Simulation summary

| Crystal | Space group | System | Theory | Remark | Result |
|---|---|---|---|---|---|
| SiO2 | P3_121 | alpha-quartz, compressed in the [10-10] direction with the remaining stresses relaxed to zero | r2SCAN meta-GGA | - | lowest phonon frequency at 22% compressive strain (small-supercell wavevectors, translational modes excluded, negative if imaginary) 2.22 THz |
| 4H-SiC | P6_3mc | B_i | HSE06 hybrid DFT | - | nearest-neighbour B–C distance, charge state -1 1.45 Å |
| HfO2 (polar orthorhombic, No. 29) doped with Sc and Ta on 3.12% and 3.12% of the cation sites respectively | - | zero stress, single Hf30ScTaO64 SQS cell, homogeneous polarization switching with polar and spacer layers interchanged | HSE06 on r2SCAN+rVV10 geometries | - | computed band gap (at the transition state) 5.92 eV |
| cubic BN | - | N_i, energetically preferred configuration in each charge state | HSE06 hybrid DFT | not checked against measurements | relaxation volume of the defect with charge +1, electron chemical potential at the VBM 10.3 Å^3; relaxation volume at charge +1, Fermi level at the bottom of the conduction band 10.9 Å^3; min. slope of formation energy vs. (001) biaxial tensile strain across orientational variants of the defect, q = +1, EF = VBM -515 meV/%; maximum dE_f/dε over defect orientations for biaxial tensile strain in the (001) plane, q = +1, EF at the VBM -187 meV/%; dE_f/dε for uniaxial stress ∥ [110] (ε > 0 in tension, q = +1, EF = E_VBM, min. over orientations) -260 meV/%; max ∂E_form/∂ε for [110] uniaxial stress, tension positive, maximum taken over orientations, charge state q = +1, εF = VBM -94 meV/% |
| O vacancy decorated with 2 H near the interface of amorphous SiO2 on amorphous InGaZnO4 (model no. 2) | - | 1.3 Å deep in a-InGaZnO4, measured from interface 2 | HSE06 hybrid DFT | one site in one model | net magnetic moment (spin only) in charge state 0 0.00 μ_B |
| amorphous WO3, OH coverage 4.1 nm⁻² (native WOx model) | - | reaction MoCl5 → MoCl4* + Cl* at a full inhibitor layer of butanethiol (bound by BuSH + OH* → C4H9S* + H2O; 4.1 per nm²), supercell area of 1.46 nm² | HSE06-D3(BJ)//r2SCAN+rVV10 | not checked against measurements; from a constrained structure, not a true saddle; one patch of a glass that a learned potential made | apparent barrier (transition state vs. separated reactants) -1.12 eV; ΔETS, inhibited minus uninhibited surface, each at its best site -0.17 eV |
| gas-phase dissociative ionization e⁻ + AsMe3 → AsMe2 + CH3⁺ + 2 e⁻ | - | - | r2SCAN-D4//ωB97X-D3(BJ) | not checked against measurements | thermochemical onset at 0 K 12.67 eV |
| gas-phase dissociative ionization e⁻ + GaH2(NEt2) → GaH2⁺ + NEt2 + 2 e⁻ | - | - | ωB97M-V//ωB97X-D3(BJ) | not checked against measurements | thermochemical onset at 0 K 10.31 eV |
| HfO2:Gd,Nb (3.12 and 3.12 cat%, respectively) in the monoclinic P21/c phase | - | zero pressure, one Hf30GdNbO64 SQS | HSE06 hybrid DFT | - | one third of the trace of the static dielectric tensor at fixed strain 17.5; lowest principal low-frequency permittivity at constant strain, electronic plus ionic 14.6; median principal value of the static relative permittivity tensor, constant strain 18.1; largest eigenvalue of the static dielectric tensor at fixed strain 19.9 |
| gas-phase reaction PH2(NEtMe) → PH + HNEtMe | - | - | CCSD(T)//PBE0-D3(BJ) | not checked against measurements | heat of reaction at 298 K (ΔH, negative if exothermic) 199.9 kJ/mol |
| a free-standing (100) film of 6 cation layers cut from polar orthorhombic (Pca21) HfO2 | - | polar axis c, with 2 HF taken up on each face per 25 Å² cell | r2SCAN on r2SCAN+rVV10 geometries | not checked against measurements; sensitive to the arrangement of H | abs(E_vac(top face) − E_vac(bottom face)) 0.00 eV |
| bare Ru(0001) | - | HfCl4 adsorbed on a full inhibitor layer of diethyl sulfide (bound by Et2S → C2H5S* + C2H5*; 2.5 per nm²), 1.57 nm² cell | transition-state theory on rev-vdW-DF2//r2SCAN+rVV10 | not checked against measurements; the inhibitors move aside, over an unknown barrier; with estimated vibrations | Arrhenius Ea for molecular desorption at 250 °C 1.34 eV; log10(k_des/s⁻¹) for molecular desorption at 150 °C 1.7; log10(k_des/s⁻¹) for molecular desorption at 250 °C 4.7; log10(k_des/s⁻¹) for molecular desorption at 350 °C 6.8 |
| HfZrO4 | Pc | C on O's site next to C on O's site, polar orthorhombic phase, Hf and Zr in alternate (001) planes, charge +2, on the O site with 2 Hf at 2.04 to 2.13 Å and 1 Zr at 2.17 Å and the O site with 2 Hf at 2.04 to 2.14 Å and 1 Zr at 2.17 Å | r2SCAN meta-GGA | such values missed their lab check, which had only other elements | Zr 3d binding energy shift relative to defect-free bulk in the initial-state approximation (single atom 2.6 Å from the defect centre) 0.29 eV; Zr 3d binding energy shift relative to defect-free bulk in the initial-state approximation (single atom 3.0 Å from the defect centre) 0.54 eV; Zr 3d binding energy shift relative to defect-free bulk in the initial-state approximation (single atom 3.5 Å from the defect centre) 0.44 eV |
| H on O's site in a stack of amorphous HfO2 and amorphous SiO2 between TiN(001) electrodes with 1.7 more O per nm² | - | site 2.1 Å from the electrode's outer plane (interface 1, amorphous HfO2), 2 Hf + 1 Ti neighbours, 8.6×10¹³ /cm² | DFT (PBEsol) | one site in one model | number of electrons donated to the metal gate by the defect, Bader partitioning 0.44; Bader charge on H -0.61 e |
| pristine RuAl (110) facet | - | C atom (bonded to H and 2 C, and to Ru of the surface; one of 4 alike) of intact adsorbed benzotriazole, areal coverage of 1.00 per square nanometer | RPBE ΔSCF on r2SCAN+rVV10 geometries | not checked against measurements | core-level C 1s binding-energy shift (relative to C bonded to H and 2 C in gaseous benzotriazole, 1.38 and 1.40 Å from its heavy neighbours, after adding the adsorbate-free surface's work function) -1.45 eV |
| cubic GaP | - | Cl_P, net charge +2 per defect, number density 1 x 10^20/cm^3, scattering by free charge carriers excluded | HSE06 (partly with r2SCAN force constants) + T-matrix and Boltzmann transport | the same calculation in r2SCAN missed its lab check on dopants that give free carriers; the defect's scattering is probably a little low | ⟨τph-def⁻¹⟩ at 0.5 THz (IFC perturbation only) 0.032 ns⁻¹; ⟨τph-def⁻¹⟩ at 1 THz (IFC perturbation only) 0.67 ns⁻¹; ⟨τph-def⁻¹⟩ at 1.5 THz (IFC perturbation only) 6.4 ns⁻¹; ⟨τph-def⁻¹⟩ at 2 THz (IFC perturbation only) 91 ns⁻¹; ⟨τph-def⁻¹⟩ at 3 THz (IFC perturbation only) 41 ns⁻¹ |
| reaction Co(EtCp)2(g) + 2 SiH2Cl2(g) → CoSi2(s) + 2 cyclo[C(CHCH3)CHCHCHCH](g) + H2(g) + 4 HCl(g) | - | - | rev-vdW-DF2 | this method missed its lab check, putting depositions too far uphill | electronic energy of reaction 3.41 eV; ΔrG at 200 °C, pi = 1 bar for every gas 0.50 eV; ΔrG at 300 °C, pi = 1 bar for every gas -0.03 eV; ΔrG at 400 °C, pi = 1 bar for every gas -0.57 eV |
| gaseous SnH2(NMe3) | - | name: dihydrido(trimethylamine)tin | binary-encounter-Bethe (BEB) theory on Hartree-Fock orbitals with an ωB97M-V threshold | not checked against measurements | total ionisation cross section σ_ion for 50 eV electrons 15.3 Å²; total ionisation cross section σ_ion for 70 eV electrons 15.6 Å²; total ionisation cross section σ_ion for 100 eV electrons 14.8 Å²; total ionisation cross section σ_ion for 200 eV electrons 11.3 Å²; total ionisation cross section σ_ion for 500 eV electrons 6.47 Å²; total ionisation cross section σ_ion for 1000 eV electrons 3.88 Å² |
| gas-phase DEA pathway of CF3CF2CHF2 with C2F5⁻ as the ionic fragment and CHF2 as the neutral fragment | - | parent molecule: 1,1,1,2,2,3,3-heptafluoropropane | r2SCAN-D4//ωB97X-D3(BJ) | not checked against measurements | thermochemical onset at 0 K 1.91 eV |
| aluminum (110) surface, bare before adsorption, with 17.8 × 10¹⁴ S atoms/cm² adsorbed | - | cell area 0.90 nm² | r2SCAN+rVV10 | a rebuilt layer, which a real surface needn't reach; from a provisional projection | ICOHP_avg,before of retained Al–Al back bonds for surface Al that ends up bonded to 1 added S -1.73 eV; ICOHP_avg,after of retained Al–Al back bonds for surface Al coordinated by 1 added S -1.93 eV |
| interstitial oxygen in amorphous indium gallium zinc oxide (In:Ga:Zn = 2:1:1) | - | site with a peroxide configuration at q = 0, one O bonded to two In (2.12, 2.22 Å), the other to Zn (2.01 Å) and In (2.16 Å), EF at the CBM, referenced to ½O2 | HISS | a learned potential made the glass; not checked against measurements, and a related check on crystals missed; a single hole may be bound too weakly; one site in one model | charged-state formation energy (q = -1) 0.34 eV |
| rutile (100) TiO2/GeO2 SL | - | 3/3 cation-plane stacking, zero stress, P2/m symmetry | r2SCAN+rVV10 | not checked against measurements | effective CN of Ge atoms 6; largest germanium shift from the ideal position 0.09 Å; largest oxygen shift from the ideal position 0.11 Å |
| H2PO4⁻-assisted hydrolysis of the Si–N bond in SiF3-NHSiH3 (a silicon nitride cluster model) in aqueous solution | - | with 3 extra explicit water molecules and 1 M etchant, via an associative route | ωB97M-V/SMD//B3LYP-D4 | this method missed its lab check | Gibbs free energy of intermediate 7 (adduct) relative to the separated reactants at 25 °C -30.9 kJ/mol; Gibbs energy of the eighth transition state relative to the separated reactants (Si-N breaks, 25 °C) -7.8 kJ/mol; free energy of the product complex with respect to the isolated reactants at 25 °C -45.1 kJ/mol |
| gas-phase dissociative electron attachment e⁻ + RhCp(C2H4) → RhCp⁻ + C2H4 | - | - | r2SCAN-D4//ωB97X-D3(BJ) | not checked against measurements | thermochemical onset at 0 K 1.28 eV |
| fcc-Rh(111) with post-deposition-annealed C, 8.0 atoms/nm² placed at random | - | ensemble average over 2 supercells, each 100 Å² in surface area | r2SCAN + Boltzmann transport | this method missed its lab check | 1 − p, with p the Fuchs specularity parameter (0 for specular reflection) 0.870; excess resistivity × film thickness per surface, thick-film limit 4.51 μΩ cm nm |
| amorphous In-Ga-Zn oxide (In:Ga:Zn = 2:2:1) | - | H atom (neighbours Ga at 1.67 Å (which has 4 O), Zn at 1.68 Å (4 O); nearest O at 2.42 and 2.63 Å) at interstitial H (charge -1; as H on metal; nearest metals Ga at 1.7 Å, Zn at 1.7 Å, In at 3.0 Å, Ga at 3.0 Å and In at 3.2 Å) | LAK on r2SCAN geometries | such values missed their lab check, which had only other elements; a learned potential made the glass; usually not the lowest form at this charge; includes a lasting rearrangement of the glass | ²H quadrupole coupling constant C_Q 0.065 MHz; ηQ 0.51 |
| Si(100)-(2×1), with one OH and one H on each dimer, and every OH on the same side of the row | - | surface Si atom (bonded to H and 2 Si, and to O of the adsorbate; 1.4 Å below the adsorbate-free surface's top heavy atom) beside reacted MeSO3H (split into CH4O2S (with no bond to the surface) and O (on Si)), coverage 0.85 per nm² | PBEsol ΔSCF on r2SCAN+rVV10 geometries | its lab check passed, but had no case like this; other products may be lower | Si 2p3/2 XPS binding energy referred to the vacuum level of the surface before adsorption and calibrated to a single measured peak 104.69 eV; Si 2p3/2 binding energy shift relative to the substrate peak 0.98 eV |
| non-crystalline In–Ga–Zn oxide with [In]:[Ga]:[Zn] = 1:3:6 | - | O atom (neighbours Ga at 1.82 Å (which has 4 O), Zn at 1.98 Å (4 O), Zn at 2.16 Å (4 O), Zn at 2.19 Å (5 O); 2.8 Å from the defect) at an O vacancy holding one H (charge +1; as H on metal; the missing O was bonded to 2 Ga and 2 Zn; nearest metals Ga at 1.9 Å, Zn at 2.1 Å, Zn at 2.5 Å, Ga at 3.0 Å and Zn at 3.1 Å) | HSE06 ΔSCF on r2SCAN geometries | not checked against measurements; a learned potential made the glass; without the cell's charged background, about 0.2 eV higher per unit of positive charge | O 1s core-level binding energy shift relative to the O average in the defect-free film -0.23 eV |
| phosphosilicate glass (P/Si molar ratio 0.125, simulated as Si32P4O74) | - | reaction P-O + H2 → P-H + H-O of one molecule with one P-O bond, bond with min. ETS among those tested | r2SCAN+rVV10 | barely checked against measurements; the glass is a bond-switching model; probably about 0.2 eV too low, to judge by coupled cluster on molecules; a higher saddle may lie on the way; the H passes by way of another atom | energy barrier relative to the most stable pre-reaction complex at the bond 2.07 eV |
| InGaZnO4 (amorphous) | - | O atom (bonded to 1 In and 2 Ga; 2.42 Å from the defect) at an O vacancy (charge 0; the missing O was bonded to 3 In and 1 Ga; nearest metals In at 1.5 Å, In at 2.1 Å, Ga at 2.5 Å, In at 2.8 Å and Ga at 3.5 Å) | LAK on r2SCAN geometries | such values missed their lab check; a learned potential made the glass | electric quadrupole coupling constant C_Q of the O-17 nucleus -3.54 MHz |
| gaseous Mo(NtBu)H2 | - | name: (tert-butylimido)dihydridomolybdenum | ωB97M-V//ωB97X-D3(BJ) | not checked against measurements | first vertical ionization energy 8.22 eV; adiabatic ionisation potential (AIP) 6.84 eV; EA_v 0.77 eV; adiabatic electron affinity (AEA) 1.08 eV; E(neutral) − E(anion) at the anion's equilibrium geometry 1.73 eV |
| aqueous-phase conversion of [Ru(H2O)6]³⁺ to [RuI(H2O)5]²⁺ by coordination of I⁻ and loss of H2O | - | - | PBE0-D3(BJ)/SMD//B3LYP-D4 with no outer waters | the same calculation in ωB97M-V/SMD missed its lab check; the method's mean absolute error on like measurements is 8.8 log units | log stability constant (log₁₀ K) at 25 °C 11.3 |